Simulation summary

r2SCAN-D4//PBE0-D3(BJ) run on gas-phase reaction TiEt4 + HF → TiEt3F + C2H6 (remark: not checked against measurements) finished: reaction enthalpy ΔHr at T = 298 K = -242.7 kJ/mol
ωB97M-V//ωB97X-D3(BJ) run on gas-phase reaction Hf(N(CH3)2)3Cp + C6H5OH → Hf(OC6H5)(N(CH3)2)2Cp + HN(CH3)2, second reactant: a molecular model of a phenolic hydroxyl; surface modeled: an oxidised carbon mask, or a resist (remark: not checked against measurements) finished: enthalpy change of the reaction at 298 K = -84.1 kJ/mol, reaction Gibbs free energy (T = 100 °C, p = 1 bar) = -80.7 kJ/mol, reaction Gibbs free energy (T = 200 °C, p = 1 bar) = -79.0 kJ/mol, reaction Gibbs free energy (T = 300 °C, p = 1 bar) = -77.0 kJ/mol, reaction Gibbs free energy (T = 400 °C, p = 1 bar) = -74.9 kJ/mol
ωB97M-V//PBE0-D3(BJ) run on gas-phase reaction Ge(OMe)4 → GeH(OMe)3 + HCHO (remark: not checked against measurements) finished: reaction enthalpy ΔHr at T = 298 K = 127.2 kJ/mol, ΔGr at 298 K and 1 bar = 77 kJ/mol, ΔGr at 500 K and 1 bar = 41 kJ/mol, ΔGr at 700 K and 1 bar = 5 kJ/mol
PBE0-D3(BJ)//ωB97X-D3(BJ) run on vapor-phase conversion of WCl₅ to W((CH₃)₃CNH)Cl₄ by protonolysis with (CH₃)₃CNH₂ (byproduct HCl) (remark: the same calculation in ωB97M-V missed its lab check on transition metals' reaction enthalpies; strong spin-orbit coupling is left out) finished: enthalpy change of the reaction at 298 K = -30.9 kJ/mol
ωB97M-V//ωB97X-D3(BJ) run on abstraction reaction MoCl₅ + H → MoCl₄ + HCl in the gas phase (remark: this method missed its lab check on transition metals' reaction enthalpies) finished: enthalpy change of the reaction at 298 K = -272.4 kJ/mol, reaction Gibbs free energy (T = 100 °C, p = 1 bar) = -285.7 kJ/mol, reaction Gibbs free energy (T = 200 °C, p = 1 bar) = -288.6 kJ/mol, reaction Gibbs free energy (T = 300 °C, p = 1 bar) = -291.2 kJ/mol, reaction Gibbs free energy (T = 400 °C, p = 1 bar) = -293.4 kJ/mol
PBE0-D3(BJ) run on gas-phase reaction Ir(Me-amd)(chd) + NH3 → Ir(NH2)(chd) + HMe-amd, Me-amd: N,N'-dimethylacetamidinato, chd: 1,3-cyclohexadiene (remark: not checked against measurements) finished: reaction enthalpy ΔHr at T = 298 K = 81.9 kJ/mol, reaction entropy at 298 K and 1 bar = 33 J/(mol K)
r2SCAN+rVV10//PBE0-D3(BJ) run on gas-phase reaction CH3CHCHCCH → CH3CCCCH + H2 (remark: not checked against measurements) finished: reaction enthalpy ΔrH at T = 298 K = 161.0 kJ/mol
ωB97M-V//PBE0-D3(BJ) run on gas-phase reaction NH2CH2CH2NH2 → CH2CHNH2 + NH3 (remark: not checked against measurements) finished: reaction enthalpy ΔrH at T = 298 K = 29.6 kJ/mol
r2SCAN-D4//PBE0-D3(BJ) run on gas-phase reaction BiCl3 + H2O → BiCl2(OH) + HCl (remark: not checked against measurements) finished: reaction enthalpy ΔHr at T = 298 K = 55.2 kJ/mol
PBE0-D3(BJ) run on gas-phase reaction SiMe(OMe)3 + H2O → SiMe(OH)(OMe)2 + MeOH (remark: not checked against measurements) finished: reaction enthalpy ΔHr at T = 298 K = 0.8 kJ/mol, reaction entropy at 298 K and 1 bar = 16 J/(mol K)
PW6B95-D3(BJ)//ωB97X-D3(BJ) run on gas-phase reaction in which HI adds oxidatively to the acetylacetonato complex Rh(acac)(CO) to produce RhH(acac)I(CO), acac: acetylacetonate (remark: the same calculation in ωB97M-V missed its lab check on transition metals' reaction enthalpies) finished: enthalpy change of the reaction at 298 K = -151.9 kJ/mol
PW6B95-D3(BJ)//ωB97X-D3(BJ) run on vapor-phase conversion of GeH₄ and Al(CH₃)₃ into GeH₃CH₃ and AlH(CH₃)₂ by exchange of ligands (remark: not checked against measurements) finished: enthalpy change of the reaction at 298 K = 16.5 kJ/mol
CCSD(T)//PBE0-D3(BJ) run on gas-phase reaction CH3CH(CH3)NHCCH → CH3CHCH2 + CHCNH2 (remark: not checked against measurements) finished: reaction enthalpy ΔrH at T = 298 K = 78.0 kJ/mol
PW6B95-D3(BJ)//ωB97X-D3(BJ) run on gas-phase reaction SiCl(CH3)3 + Si(O)(OSiH3)2 → Si(CH3)3(OSiCl(OSiH3)2), second reactant: a molecular model of a silanone, which is an Si=O; surface modeled: silica (remark: not checked against measurements) finished: enthalpy change of the reaction at 298 K = -303.6 kJ/mol
r2SCAN-D4//ωB97X-D3(BJ) run on the gas-phase oxidative addition Ru(tmm)(CO)2 + CH3OH → RuH(CH3O)(tmm)(CO)2, tmm: trimethylenemethane (remark: the same calculation in ωB97M-V missed its lab check on transition metals' reaction enthalpies; a species has a lower, rearranged form) finished: enthalpy change of the reaction at 298 K = 44.2 kJ/mol
r2SCAN-D4//PBE0-D3(BJ) run on gas-phase reaction CH2CHC(O)CHCHCCH → CH2CHCO + CHCHCCH (remark: not checked against measurements) finished: reaction enthalpy ΔrH at T = 298 K = 366.4 kJ/mol